HLE16 predicts that Ba2Ag4Sn2SeS5Te2 [P1] has a harmonic average of the effective mass of holes over crystal directions of 0.656 mₑ.
r2SCAN+D3(BJ) gives C7H8As2O2 [Cc] (remark: doubtful) a harmonic average of the effective mass of holes over crystal directions of 2.850 mₑ.
PET-OMat-S (machine-learned potential) predicts that CdKNaS4Sn [I-4] (ordered, space group I-4, 33% unlike pairs) has a ΔE relative to the I-4 ordered structure (100% unlike pairs) of 111.2 meV per atom.
DFT-LDA predicts that C6H15Cl3CuN2O [Pna2_1] (remark: doubtful: the run may have ended in a false, metastable or unconverged electronic or spin state) has a maximum local spin moment of 0.000 μB.
HISS gives SeZn [P6_3mc] (-0.8% axial strain in the [11-20] direction) a calculated band gap Eg of 2.94 eV. In the lab, unstrained SeZn (F-43m) shows a band gap of 2.7 eV (bulk).
r²SCAN gives Cr2Os [Fd-3m] an atomic volume of 12.0 Å^3/atom.
r²SCAN predicts that Ca2Ni2O5 [P4/mmm] (biaxially strained by +1.2% in the (110) plane) has a calculated band gap Eg of 0.00 eV.
GGA-PBEsol gives BeGa2Te4 [I-4] (biaxially strained by +2% in the (001) plane) an effective mass of electrons of 0.33 mₑ.